HfTeSe4 [C2/m] | LDA | hole eff. mass (directional harmonic avg.) 0.161 m_0
tetragonal MgZn₂Se₃ [I4̄m2, No. 119], Cu_Mg defect, 20% Cu | r2SCAN | calculated maximum gap around the Fermi energy 1.854 eV | calculated E_gap (HOMO-LUMO) 0.000 eV